Computed values

Formula; Symmetry; System; Theory; Remark; Result; expt.
cubic SrF2; Fm-3m; at 6 GPa; PBE+D4; without LO-TO splitting; highest optical phonon frequency at Γ 315 1/cm; SrF2 (fluorite, Fm-3m) at ambient pressure: highest zone-centre phonon = 383 cm⁻¹ (300 K)
Hg₃SeTe₂; P3m1; -; PBEsol; -; V/N 33 Å^3/atom; -
HMo; P4₂/mmc; -; SevenNet-l3i5 (machine-learned potential); doubtful: it relaxed to a cell whose proportions differ from the given one's by over 8%; V/N 10 Å^3/atom; -
MgCd7Se3Te5; Cm; +1% uniaxial strain along [010], other dimensions held; PBE; -; calculated smallest direct gap 0.591 eV; -
FeMn₂O₄Rb₂; C2/c; -; PBE+U; -; "lattice parameter along the a axis 15.36 Å; b-axis lattice constant 6.840 Å; c lattice constant 5.971 Å; β (conventional cell) 102.5 degrees"; -
NbSi₄Ti; Amm2; -4.5% biaxial strain in the (001) plane; MACE-MPA-0 (machine-learned potential); -; V/N 14 Å^3/atom; -
Li₂O₂Ta; C2/m; -; PBE; -; electronic density of states near the Fermi level (within about 0.4 eV) 0.169 states/eV per atom; -
AlInO₄Zn; Imma; -; r2SCAN; doubtful; hole effective mass mh* harmonically averaged over directions 1.551 m_0; -
GdZnPO; R-3m; +1% uniaxial strain along [1-100], other dimensions held; PBE; -; magnetic moment 1.8 μB per atom; -
KLaO₆Ti₂; Amm2; -; PBE+U; -; calculated band gap 2.5 eV; -
GaIn₃S₄; -; two-dimensional (2D) nanosheet, +1% biaxial strain in its plane; r2SCAN; -; electron effective mass m* 0.26 m_0; -
cubic BiRb₃; Fm-3m; -; PBEsol; -; E_f -0.3 eV per atom; -
Cd3HgTe4; P3m1; -; Stillinger-Weber (force field); -; V/N 34 Å^3/atom; -
AlBi₂FeO₆; P4/mmm; -; PBEsol; -; "lattice parameter along the a axis 3.758 Å; c lattice constant 7.594 Å; volumetric mass density 9.241 g/cm³; average nearest-neighbor distance 2.036 Å; shortest bond length from O to its first coordination sphere 1.879 Å; longest O–neighbour distance in the first coordination sphere 1.911 Å"; -
GeMgN₂; P3m1; +3% biaxial strain in the (0001) plane, other dimensions held; PET-OMAD-S (machine-learned potential); -; softest optical mode frequency at q = 0 (negative if unstable) 166.7 1/cm; -
Ge₂O₆ScTa; Fm-3m; at 4.5 GPa; r2SCAN; -; "lattice parameter along the a axis 7.952 Å; volumetric mass density 6.171 g/cm³; average nearest-neighbor distance 2.131 Å; shortest bond length from O to its first coordination sphere 1.952 Å; longest O–neighbour distance in the first coordination sphere 2.024 Å; volume strain εV -2.399 %"; -
F₃O₄PSn₃; R3; +1% biaxial strain in the (0001) plane; revTPSS; -; electron effective mass m* 0.84 m_0; -
HfPt₂SSe₅; -; two-dimensional (2D) nanosheet, -2% uniaxial strain along a shortest lattice vector; HSE06@PBE; doubtful; ionization potential (IP) 5.9 eV; -
BrGeN; -; two-dimensional (2D) nanosheet, on the lattice of SnNBr; PBE; -; ionization potential (IP) 7.0 eV; -
HfPtSe₆Zr; R3; -; rev-vdW-DF2; -; electron effective mass m* 0.62 m_0; -
AlIn₇N₆Sb₂; Pm; -; PET-OMat-S (machine-learned potential); -; "polycrystalline shear modulus in the Voigt-Reuss-Hill approximation 24.93 GPa; Young's modulus (Voigt–Reuss–Hill average) 62.23 GPa; ν_VRH 0.248; longitudinal wave speed cL in a polycrystal 3.530 km s⁻¹; polycrystalline transverse sound velocity 2.043 km s⁻¹; Debye temperature derived from elastic moduli 248.2 K"; -
SeSnTe; -; two-dimensional (2D) nanosheet; PBEsol; -; E_f 0.0 eV per atom; -
CuTi₂W₂; Cm; +2% uniaxial strain along [010], other dimensions held; MACE-MPA-0 (machine-learned potential); -; "strain energy 4.081 meV atom⁻¹; uniaxial stress (+ tensile, − compressive) 4.187 GPa"; -
Sn5Bi3; R3m; -; PBEsol; -; calculated band gap 0.0 eV; -